Simulation summary

all-amorphous Al₂O₃-on-InGaZn₄O₇ stack, Zn atom (bonded to 3 O at 2.03 to 2.10 Å and 1 C at 2.05 Å; bonded to the added C; 1.1 Å into the amorphous InGaZn4O7 from the interface) at C on O's site with added H (charge -1; 1.6 Å into the amorphous InGaZn4O7 from the interface) in a stack
functional: r2SCAN ΔSCF on HSE06 geometries
remark: atoms' shifts narrowly missed their lab check; one small model of the interface
EB − ⟨EB⟩ for Zn 2p (average taken inside the amorphous InGaZn₄O₇ without the defect): -0.56 eV

germanium (100)-(2×1) with a single hydrogen on each dimer atom, after 3.1 H per nm² are replaced by bromine, 1.28 nm² cell
functional: r2SCAN+rVV10
remark: this method missed its lab check on level shifts
E_vac(modified) − E_vac(unmodified), each relative to the potential deep in the slab: 0.93 eV

gaseous CoFCl2, name: dichlorofluorocobalt
functional: G0W0@ωB97X-D3(BJ)//ωB97X-D3(BJ)
remark: not checked against measurements
ionisation energy of occupied level 7, counted from the highest, degenerate levels grouped: 12.9 eV
ionisation energy of occupied level 8, counted from the highest, degenerate levels grouped: 12.9 eV
ionisation energy of occupied level 9, counted from the highest, degenerate levels grouped: 13.0 eV
ionisation energy of occupied level 10, counted from the highest, degenerate levels grouped: 13.8 eV
ionisation energy of occupied level 11, counted from the highest, degenerate levels grouped: 14.2 eV
ionisation energy of occupied level 12, counted from the highest, degenerate levels grouped: 14.6 eV

the reaction Mo((CH3)3CN)2(N(CH3)2)2* → Mo(CH3C(CH2)(CH3)N)((CH3)3CN)(N(CH3)2)2* + H* on Mo(110) precovered with 24.0 B per nm², 1.75 nm² cell
functional: harmonic transition-state theory on rev-vdW-DF2
remark: this method missed its lab check on clean surfaces' barriers; the barrier may be far too high, as the path may not begin at the reactant's lowest pose; the search may have missed a lower arrangement of the layer; may be too fast, as any rise to the separated fragments isn't counted
log₁₀ of the forward rate constant kf (s⁻¹) at 200 °C: -7.2
log₁₀ of the forward rate constant kf (s⁻¹) at 300 °C: -4.0
log₁₀ of the forward rate constant kf (s⁻¹) at 400 °C: -1.8

amorphous In-Zn-O with In:Zn = 1:5, O atom (bonded to 2 In and 1 Zn; 3.62 Å from the defect) at an O vacancy (charge 0; the missing O was bonded to 1 In and 3 Zn; nearest metals Zn at 1.5 Å, Zn at 2.0 Å, Zn at 2.4 Å, In at 2.5 Å and Zn at 3.1 Å)
functional: HSE06 on r2SCAN geometries
remark: such values missed their lab check; a learned potential made the glass
¹⁷O quadrupole coupling C_Q (eQV_zz/h): 5.79 MHz

amorphous In-Ga-Zn oxide (In:Ga:Zn = 1:3:2), O atom (bonded to 1 In and 2 Ga; 2.84 Å from the defect) at an O vacancy (charge 0; the missing O was bonded to 1 In and 2 Ga; nearest metals Ga at 1.6 Å, Ga at 1.8 Å, In at 2.5 Å, Ga at 3.0 Å and Zn at 3.2 Å)
functional: LAK on r2SCAN geometries
remark: such values missed their lab check; a learned potential made the glass
¹⁷O quadrupole coupling C_Q (eQV_zz/h): 4.19 MHz

GaF₃···CH₃C(O)OH reactant complex on the gas-phase protonolysis pathway to Ga(CH₃C(O)O)F₂ + HF, singlet
functional: ωB97X-D3(BJ)
distance between the Ga and F atoms whose bond is broken in the reaction: 1.82 Å
Ga-F Mayer bond order (bond broken by the reaction): 0.76
distance between the H and O atoms whose bond is broken in the reaction: 1.02 Å
H-O Mayer bond order (bond broken by the reaction): 0.84
gallium–oxygen distance for the bond that the reaction forms: 1.95 Å
MBO of the Ga–O bond that forms in the reaction: 0.56

α-Al2O3 (space group R-3c), C on Al's site next to Ca on Al's site, charge +1, spin 1/2, about C1 symmetry, nucleus: Al with 6 O at 1.80 to 2.00 Å, 1.8 Å from the atom with the most spin
functional: PBEsol on HSE06 geometries
remark: a lower, rearranged state exists; the isotropic part lacks core polarization
a_iso(²⁷Al): -16.2 MHz
axial part b of the aluminum-27 hyperfine interaction (A∥ = A_iso + 2b): 1.13 MHz

amorphous InGaZnO_x (In/Ga/Zn molar ratio 2/1/3), Ga atom (bonded to 5 O at 1.87 to 2.09 Å), defect-free, quenched sample 6
functional: r2SCAN with semicore states
remark: such values missed their lab check; a learned potential made the glass; the sign means little, as η is near 1
⁷¹Ga C_Q: -8.7 MHz

amorphous InGaZnO_x (In/Ga/Zn molar ratio 10/1/1), In atom (bonded to 6 O at 2.14 to 2.28 Å), defect-free, quenched sample 7
functional: r2SCAN with semicore states
remark: such values missed their lab check, which had only other elements; a learned potential made the glass
¹¹⁵In nuclear quadrupole coupling constant (C_Q): 184 MHz

α-cristobalite SiO₂(101) surface with 2.4 trimethylsiloxy groups/nm² and 2.4 OH/nm², etch step (*O)Si(CH3)3 + HF(g) + NH3(g) → *OH + NH3(g) + SiF(CH3)3(g) (HF breaking the last Si-O back bond, with NH3 as the proton's relay), 1.63 nm² cell
functional: ωB97M-V//r2SCAN+rVV10 with a CCSD(T) cluster correction
remark: r2SCAN+rVV10 missed its lab check on barriers
activation barrier relative to the adsorbed state: 1.06 eV
transition-state energy relative to the separated reactants: -0.22 eV
reverse activation energy from the adsorbed products: 1.06 eV
largest cumulative energy rise from any state to a later one on the reaction and desorption pathway: 1.06 eV

amorphous In-Ga-Zn oxide (In:Ga:Zn = 2:1:1), O atom (bonded to 1 In, 2 Ga and 1 Zn; 2.91 Å from the defect) at interstitial H (charge -1; as H on metal; nearest metals In at 1.8 Å, In at 1.9 Å, Zn at 2.7 Å, Zn at 3.0 Å and In at 3.2 Å)
functional: HSE06 on r2SCAN geometries
remark: such values missed their lab check; a learned potential made the glass; usually not the lowest form at this charge
¹⁷O quadrupole coupling C_Q (eQV_zz/h): -1.20 MHz

Re_3 on clean tetragonal W₂N(001) (β-Mo₂N structure), lowest form found, including any reaction with the surface
functional: RPBE
remark: the same calculation in r2SCAN+rVV10 missed its lab check; it reacts with the surface, and a lower structure may well be missing; the surface is metastable, as it has a lower form
energy gain per atom on clustering of isolated adatoms (positive if clustering is favorable): 0.05 eV
E_form per atom (vs. bulk metal): 0.56 eV
binding energy per atom relative to free atoms (positive = bound): 6.48 eV

gas-phase dissociation Ge(Me-amd)2⁻ (rearranged) → Ge(Me-amd) + Me-amd⁻, Me-amd: N,N'-dimethylacetamidinato
functional: ωB97M-V//ωB97X-D3(BJ)
remark: not checked against measurements; the ion is at best metastable
energy of dissociation at 0 K: 0.55 eV

amorphous In-Zn oxide (In:Zn = 1:3), O atom (bonded to 4 Zn; 3.76 Å from the defect) at an O vacancy (charge +2; the missing O was bonded to 4 Zn; nearest metals Zn at 2.2 Å, Zn at 2.4 Å, Zn at 2.5 Å, Zn at 2.8 Å and Zn at 3.5 Å)
functional: HSE06 on r2SCAN geometries
remark: such values missed their lab check; a learned potential made the glass
¹⁷O quadrupole coupling C_Q (eQV_zz/h): 2.06 MHz

V_O defect in the vicinity of the interface between Al₂O₃ and the As-terminated (001) surface of In₀.₅Ga₀.₅As, 1.8 Å into the amorphous Al2O3 from interface 1, the upper As-terminated (001) face of In0.5Ga0.5As against Al2O3, at a site bonded to 4 Al
functional: HSE
remark: one site in one model
total spin moment in charge state 0: 0.00 μB
shortest Al-Al distance across the vacancy in charge state 0: 2.56 Å

amorphous In-Zn-O with In:Zn = 5:1, O atom (bonded to 4 In at 2.07 to 2.46 Å), defect-free, quenched sample 7
functional: r2SCAN with semicore states
remark: such values missed their lab check; a learned potential made the glass
¹⁷O quadrupole coupling C_Q (eQV_zz/h): 3.36 MHz

amorphous In-Ga oxide (In:Ga = 1:2), O atom (bonded to 2 In and 1 Ga; 3.50 Å from the defect) at an O vacancy holding one H (charge -1; as H on metal; the missing O was bonded to 2 In and 1 Ga; nearest metals In at 1.6 Å, Ga at 1.8 Å, In at 2.5 Å, Ga at 3.1 Å and Ga at 3.3 Å)
functional: r²SCAN
remark: not checked against measurements; a learned potential made the glass; metals trap two of the electrons, and in HSE06 such forms are almost never as stable as charge +1; without the cell's charged background, about 0.2 eV higher per unit of positive charge; with the core hole its sign may differ
initial-state oxygen 1s core-electron binding energy minus its mean value in the film without defects: -0.09 eV
initial-state contribution to the O 1s binding energy shift, referenced to the same atom with no defect present: -0.01 eV

GaN (space group No. 186), knocked-on nitrogen atom, wurtzite structure, bonded to 4 Ga, 192-atom cell at 0 K, kicked along [-1 0.57 0.43 0.55], 33° from pointing at a bonded neighbour, on a line that passes 1.1 Å from the Ga atom 1.6 Å ahead, one trajectory after a recoil of 17.2 eV
functional: r2SCAN molecular dynamics
E_pot(t = 2.92 fs) − E_pot(perfect crystal): 2.28 eV
E_pot(t = 3.66 fs) − E_pot(perfect crystal): 3.62 eV
E_pot(t = 5.16 fs) − E_pot(perfect crystal): 6.82 eV
E_pot(t = 7.64 fs) − E_pot(perfect crystal): 8.95 eV
E_pot(t = 11.81 fs) − E_pot(perfect crystal): 7.70 eV
E_pot(t = 17.48 fs) − E_pot(perfect crystal): 10.97 eV

OsAl (space group Pm-3m), interstitial N next to a vacancy of Os
functional: RPBE
remark: not checked against measurements; a lower pair with a displaced host atom isn't counted
formation energy relative to the most stable N site in the extreme Os-rich limit, where a native defect has zero formation energy: 1.22 eV
formation energy relative to the most stable N site in the extreme Al-rich limit, where a native defect has zero formation energy: 0.24 eV
formation energy relative to the most stable N site, at the midpoint of the chemical potential range: 0.73 eV

bare tetragonal SrTiO3(001), SrO-ended, ordered monolayer of the sulfonic acid C6H6O3S (R-SO3H → RSO3* + H*, R = phenyl, H* on a surface anion), 4.95 molecules per nm², 3 per cell
functional: rev-vdW-DF2
remark: this kind of calculation missed its lab check; such tilts were far too large; includes a rearrangement of the surface
tail tilt ⟨θ⟩ from the surface normal: 15.7 deg

reaction Ru(dmbd)(CO)3* → Ru(CO)3* + dmbd* on Al-terminated RuAl(100) precovered with 6.2 CH3 per nm², 1.61 nm² cell, dmbd: 2,3-dimethylbutadiene
functional: harmonic transition-state theory on optB88-vdW//rev-vdW-DF2
remark: the same calculation in rev-vdW-DF2 missed its lab check on clean surfaces' barriers; a lower path may have been missed; DFT didn't follow the whole path; may be too fast, as any rise to the separated fragments isn't counted
log₁₀ of the forward rate constant kf (s⁻¹) at 200 °C: -0.5
log₁₀ of the forward rate constant kf (s⁻¹) at 300 °C: 1.8
log₁₀ of the forward rate constant kf (s⁻¹) at 400 °C: 3.4
base-10 logarithm of the reaction probability per incident gas molecule at 300 °C, if not blocked by the layer: -9.4

monoclinic ZrO₂ (P21/c) alloyed with La and V at 3.12% and 3.12% of the metal sites, respectively, stress-free, one quasi-random Zr30LaVO64 cell
functional: r2SCAN+rVV10
remark: not checked against measurements
E − E_Pca2_1: -18.6 meV per formula unit

monoclinic HfO2 (space group P21/c), Si on Hf's site next to Si on Hf's site, charge +1, spin 1/2, about C1 symmetry, nucleus: O with 1 Si at 1.75 Å and 2 Hf at 2.27 to 2.59 Å, with the most spin
functional: HSE
p-orbital spin population in the atom's PAW sphere: 0.439 electrons